{"compound": "MgHF", "space_group": "Cmmm", "method": "DFT (LDA)", "remark": "doubtful: it includes the strain energy of another functional's geometry", "total-energy difference E − E(ordered Pmn21) [meV per atom]": 5.479}